Calculated properties

An In atom (bonded to 5 O; 3.69 Å from the defect) at interstitial H (charge +1; as a hydroxyl; nearest metals In at 2.6 Å, In at 2.7 Å, In at 2.7 Å, Zn at 2.7 Å and Zn at 3.6 Å) in low-density amorphous InGaZnO4 (5.24 g/cm³) was studied in LAK on r2SCAN geometries (remark: such values missed their lab check, which had only other elements; a learned potential made the glass), where its ¹¹⁵In NQCC (C_Q) equals 320 MHz.